Computed values

RPBE//rev-vdW-DF2 predicts that the reaction CH3OH* → CH3* + OH* on Ir(211) (remark: not checked against measurements) has a reaction energy with each species adsorbed separately of -1.12 eV. RPBE//rev-vdW-DF2 predicts that the elementary step CH₃N(CH₃)CHO* + * → CH₃N(CH)CH₃* + O* on Cu(111) (remark: not checked against measurements) has a reaction energy with each species adsorbed separately of 1.64 eV. rev-vdW-DF2//r2SCAN+rVV10 gives the reaction AcOH → C2H3O2* + H* (by C-H scission; AcOH = acetic acid) on pristine Ru(0001) (1.01 nm² cell) (remark: not checked against measurements) a ΔE_rxn (separated reactants → adsorbed products, surface annealed) of -1.28 eV. HSE06-D3(BJ)//r2SCAN+rVV10 predicts that the reaction Ru(tmm)(CO)3 → Ru(tmm)(CO)2* + CO (Ru(tmm)(CO)3 = tricarbonyl(trimethylenemethane)ruthenium) at a full inhibitor layer of butanoic acid (bound by nPrCOOH + OH* → C4H7O2* + H2O; 3.4 per nm²) on amorphous SiO₂ with 4.1 OH per 100 Å² of surface (1.45 nm² cell) (remark: not checked against measurements; one patch of a glass that a learned potential made; the separated products may be too high; the slab has a lower form) has an energy of the separated products relative to the separated reactants of 1.61 eV. optB88-vdW//r2SCAN+rVV10 gives the reaction O-H* + Ru(chd)(CO)3 → O-Ru(CO)3(chd·H)* (Ru(chd)(CO)3 = tricarbonyl(1,3-cyclohexadiene)ruthenium) on amorphous Al₂O₃ with 7.2 OH per 100 Å² of surface (1.11 nm² cell) (remark: not checked against measurements; one patch of a glass that a learned potential made; the slab has a lower form) a reaction energy to the adsorbed products, relative to the separated reactants of -0.03 eV. optB88-vdW//rev-vdW-DF2 gives the reaction CH3NCH* → CH3N* + CH* on Mo(110) (remark: not checked against measurements) a reaction energy with each species adsorbed separately of -1.04 eV. rev-vdW-DF2 predicts that the reaction WCl6* + SiI3* → WCl5* + SiClI3* on Si-terminated tetragonal WSi2(112) (remark: this method puts whole depositions too far uphill; an adsorbate has partly split) has a reaction energy with each species adsorbed separately of -0.42 eV. r2SCAN on r2SCAN+rVV10 geometries predicts that the reaction Si-H + NH3 → Si-NH2 + H2 of one molecule with one Si-H bond in a-SiCN:H with 21 at.% H (modeled as Si₄₆N₃₂C₂₆H₂₈) (at one 1.49 Å bond picked as typical, with the attacked Si bonded to 1 H, 1 N and 2 C, and the leaving H to 1 Si) (remark: the same calculation in r2SCAN+rVV10 missed its lab check on reaction energies; the glass is a bond-switching model; other bonds change too; this glass's gap and easiest reactions may be those of defects) has an E(reacted glass) + E(gas-phase by-product) − E(pristine glass) − E(gas-phase reactant) of 0.05 eV.